Calculated properties

P42/nmc HfO2 containing 3.12% uncompensated V_O per O site (lattice-matched to the (001) plane of the polar phase at -2% biaxial strain, in its own lowest-energy orientation, Hf32O62 supercell) was studied in r2SCAN+rVV10, where its Born effective charge Z* of Hf (average) equals 5.19 e and its Born effective charge Z* of O (average) equals -2.68 e.
Within vdW-DF2, SiHMe3 adsorbed on bare Mo(110) (adsorbed as the whole molecule, 0.89 per square nanometre) (remark: the same calculation in r2SCAN+rVV10 missed its lab check; at best metastable, as a reacted form is lower in r2SCAN+rVV10) is found to have a ΔE_ads (negative means binding) of -0.34 eV.